DFT results

1. NbLa4N5 in I4: DFT-r2SCAN abs. cross section per particle volume (small sphere in water, 400–700 nm) 7.6 μm²/μm³, abs. cross section per particle volume (small sphere in water, 700–1350 nm) 19 μm²/μm³
2. Ir2YCaGe4 in Immm: DFT-r2SCAN abs. cross section per particle volume (small sphere in water, 400–700 nm) 15 μm²/μm³, abs. cross section per particle volume (small sphere in water, 700–1350 nm) 7.0 μm²/μm³
3. Al2Th2Se in R-3m: r²SCAN+rVV10 abs. cross section per particle volume (small sphere in water, 400–700 nm) 20 μm²/μm³, abs. cross section per particle volume (small sphere in water, 700–1350 nm) 6.0 μm²/μm³
4. Pt2GeBi3 in Pm: r²SCAN+rVV10 abs. cross section per particle volume (small sphere in water, 400–700 nm) 11 μm²/μm³, abs. cross section per particle volume (small sphere in water, 700–1350 nm) 3.8 μm²/μm³
5. Mg6PtGa2 in P-62m: DFT-r2SCAN abs. cross section per particle volume (small sphere in water, 400–700 nm) 11 μm²/μm³, abs. cross section per particle volume (small sphere in water, 700–1350 nm) 3.0 μm²/μm³
6. MgAgGa3 in P21/m: DFT-r2SCAN abs. cross section per particle volume (small sphere in water, 400–700 nm) 7.5 μm²/μm³, abs. cross section per particle volume (small sphere in water, 700–1350 nm) 2.4 μm²/μm³
7. Ga6Sc2Y in P6/mmm: DFT-r2SCAN abs. cross section per particle volume (small sphere in water, 400–700 nm) 11 μm²/μm³, abs. cross section per particle volume (small sphere in water, 700–1350 nm) 5.1 μm²/μm³
8. RhAuBi6 in R-3: r²SCAN+rVV10 abs. cross section per particle volume (small sphere in water, 400–700 nm) 12 μm²/μm³, abs. cross section per particle volume (small sphere in water, 700–1350 nm) 2.7 μm²/μm³